{"formula": "cubic V6GeSb (100) surface", "sg": "Pm-3", "case": "outermost layer V, subsurface V2Ge and, on the other side, outermost layer V2Sb, subsurface V", "xc": "DFT (r2SCAN)", "averaged surface energy E_surf [J/m^2]": 2.22, "isotropic part of the mean tensile surface stress [N/m]": 2.8}